Crystal & System & Theory & Lowest Cd–O(carboxyl) Wiberg bond index & Maximum Cd–O(carboxyl) Wiberg bond index (WBI) & Smallest Cd–O(water) Wiberg bond index (WBI) & Highest Wiberg bond index (WBI) between Cd and a coordinated water molecule \\
\hline
[Cd(C₃H₂O₄)₂(H₂O)₃]²⁻(aq) & octahedral, singlet, ligand bound by 3 carboxyl O; ligand, in any protonation state: malonate & ωB97M-V/SMD//B3LYP-D4 with no outer waters & 0.12 & 0.13 & 0.08 & 0.10 \\